* C12H8CuN4O2 (P-1, #2): hybrid DFT (HSE06) calculated bandgap energy 3.3 eV